triclinic ScGaAl6N8 (No. 1); DFT-PBEsol; density 3.660 g/cm³; mean distance to the nearest neighbour 1.904 Å; lattice constant a 5.971 Å; lattice constant b 5.972 Å; lattice constant c 6.335 Å; mean distance from Ga to its 4 nearest neighbours 1.943 Å